DFT (PBEsol) gives hexagonal BGe3Ta5 (P63/mcm, no. 193) a density of states N(E) averaged over approximately E_F ± 0.4 eV of 0.423 states/eV per atom.

DFT (PBEsol) predicts that tetragonal CaZn5Zr4 (P4/mmm, no. 123) has a cell volume per atom of 18.7 Å^3/atom.

DFT (r2SCAN) predicts that the neutral V_Sn defect (site 1 of 3) in orthorhombic IrLa2Pt3Sn4 (C222, no. 21) (supercell of 30 atoms) has a mean radial displacement of the defect's first coordination shell (positive outward) of 0.016 angstrom and a largest host-atom relaxation distance of 0.112 angstrom.

DFT (r2SCAN) gives the S_Te defect (site 2 of 4) in monoclinic CdSe3Te4Zn6 (Cm, no. 8) (site fraction 1/12) a lattice parameter a of 7.290 angstrom, a unit-cell parameter b of 4.209 angstrom, a c-axis lattice parameter of 24.23 angstrom, a ⟨d_NN⟩ (dopant site, 4-fold coordination) of 2.476 angstrom and a lattice volume change on a per-atom basis of -1.671 %.

DFT (r2SCAN) predicts that the neutral V_Pt defect (site 3 of 4) in tetragonal Pt9Sc2Ti (P4/mmm, no. 123) (24-site supercell, all Δμ = 0 relative to the elemental phases) has a formation energy of 2.25 eV.

r2SCAN+rVV10 predicts that monoclinic FeO6PbSr2 (P21/c, no. 14) (remark: not the ground state) has a density of states N(E) averaged over approximately E_F ± 0.4 eV of 0.096 states/eV per atom, a spin polarisation near the Fermi level of 58.70 % and a largest atomic spin magnetic moment of 3.260 μ_B.

hybrid DFT (HSE06) gives the P_O defect (site 2 of 8) in ivsite (HNa3O8S2) (site fraction 1/32) a calculated largest E_g near the Fermi energy of 2.734 eV, a calculated HOMO-LUMO energy gap ΔE_HL of 2.734 eV and a total spin moment per cell of 1 μ_B.

BEEF-vdW gives the neutral In_i defect in tetragonal Ca2CoIn8 (P4/mmm, no. 123) (supercell of 33 atoms) a density of states N(E) averaged over approximately E_F ± 0.4 eV of 0.504 states/eV per atom.